C at the Σ13 (510)[001] symmetric tilt grain boundary in fcc Cu (one solute atom per 0.98 nm²) was studied in DFT-PBEsol (remark: only its sign in r2SCAN was checked against measurements), where its solute-induced change in the work of separation per solute atom in the Rice-Wang model, solute staying where cleavage leaves it (negative = embrittling) equals -0.07 eV.

Within DFT-PBEsol, Zr-doped Σ9 (221)[1$\bar{1}$0] symmetric tilt grain boundary in bcc Mo (1 solute atom per 0.89 nm²) (remark: only its sign in r2SCAN was checked against measurements) is found to have a solute-induced change in the work of separation per solute atom in the Rice-Wang model, solute staying where cleavage leaves it (negative = embrittling) of 0.27 eV.

Within DFT-r2SCAN, boron impurity at the (20$\bar{2}$1)[1$\bar{2}$10] symmetric tilt boundary in hexagonal close-packed ruthenium (1 solute atom per 0.72 nm²) (remark: only its sign was checked against measurements; the host has moments that may be an artifact) is found to have a solute-induced change in the work of separation per solute atom in the Rice-Wang model, solute staying where cleavage leaves it (negative = embrittling) of 0.23 eV and a segregation-induced change in ideal work of fracture per unit area, solute staying at its as-cleaved site of 0.05 J/m2.